| Formula | Space group | Method | Remark | Result | experimental value |
|---|---|---|---|---|---|
| NaLi6NbO6 | R-3m | the RPA on the volume (on PBEsol's orbitals) | - | equilibrium volume V_0 within the random phase approximation (RPA) 9.80 Å³/atom | - |
| FeCaLiF6 | P312, No. 149 | PBEsol+U+V | - | PBEsol+U+V d-orbital weight at the VBM 26 %; mean Hubbard parameter U from linear-response calculations 4.66 eV; average metal–ligand intersite Hubbard V from linear response 1.56 eV | - |
| NiSn(BO3)2 | R-3 | DFT-r2SCAN | - | calculated electronic band gap 3.36 eV | - |
| MnMgAs | P4/nmm, No. 129 | DFT-r2SCAN | - | maximum atomic magnetic moment μ_max 3.52 μB; J_s 0.00 T; unsigned degree of spin polarisation at E_F 0.0 %; magnetic energy difference ΔE = E_other − E_FM (lowest-energy other order) -10.2 meV per magnetic atom | - |
| MnCsS2 | P-1, No. 2 | DFT-r2SCAN | - | magnetic moment 0.00 μB/atom | - |
| Nb2TaTl2S6 | R32, No. 155 | rev-vdW-DF2 | - | calculated density 6.75 g/cm3; N(E_F) 0.28 per eV per atom | - |
| KMgInSb2 | I-4m2 | DD-r²SCANH with spin-orbit coupling | - | calculated electronic band gap 0.64 eV | - |
| Cr5S3Cl4 | P1, No. 1 | r²SCAN+rVV10 | - | calculated density 3.59 g/cm3; energy above the convex hull of competing phases 38 meV per atom; E_coh 3.91 eV per atom | - |
| Al3Fe4LaO12 | P1, No. 1 | r²SCAN+U | - | calculated density 5.38 g/cm3; energy above the convex hull of competing phases 82 meV per atom | - |
| AlPtAc | P4/nmm, No. 129 | DFT-r2SCAN | - | magnetic moment 0.00 μB/atom | - |
| Be4TeO7 | F-43m, No. 216 | DFT-r2SCAN | - | calculated density 4.20 g/cm3; energy above the convex hull of competing phases -62 meV per atom; E_coh 5.47 eV per atom | density = 4.2 g/cm³ (cubic, powder, measured density) |
| Co4NaS4 | I4/m, No. 87 | DFT-r2SCAN | - | magnetic moment 0.00 μB/atom | - |
| FeZn3Te4 | P-4m2, No. 115 | DFT-r2SCAN | - | ΔE_f -0.41 eV per atom | - |
| TcPb2LiO5 | I4mm, No. 107 | vdW-DF-cx | - | ΔE_f -1.41 eV per atom | - |
| Sm2O3 | C2/m | DFT-PBEsol | 4f levels left out | calculated electronic band gap 3.74 eV | Sm2O3 (B-form, C2/m): optical gap = 5.04 eV (film, 298 K, UV absorption edge) |
| PdCs2C2 | P-3m1, No. 164 | r²SCAN+rVV10 | - | calculated density 4.59 g/cm3; energy above the convex hull of competing phases -7 meV per atom; E_coh 4.33 eV per atom | - |
| CsCdSb | P-6m2 | HSEsol | - | mean atomic volume 39.2 Å³/atom | - |
| AlHg2AgS4 | I-42m, No. 121 | r²SCAN+rVV10 | - | mean atomic volume 23.2 Å³/atom | - |
| CrReO4 | Cmmm | r²SCAN+U | - | magnetic moment 0.00 μB/atom | - |
| CoVO3(PO4) | P21 | r²SCAN+U | - | maximum atomic magnetic moment μ_max 0.86 μB; J_s 0.00 T; magnetic energy difference ΔE = E_other − E_FM (lowest-energy other order) -1 meV per magnetic atom | - |
| RhLiF4 | C2/m, No. 12 | r²SCAN+rVV10 | - | ΔE_f -2.28 eV per atom | - |
| SbSeBr | Pnma, No. 62 | optB86b-vdW | - | ΔE_f -0.45 eV per atom | - |
| CdRh2La2 | P4/mbm, No. 127 | DFT-r2SCAN | - | N(E_F) divided by the mean N(E) on the emptier side 0.95; average electronic DOS on the emptier side of E_F 0.69 per eV per atom | - |
| Na2K3Se4I | P6_3/mmc, No. 194 | DFT-HSE06 | - | calculated minimum vertical gap between the valence and conduction bands 1.88 eV | - |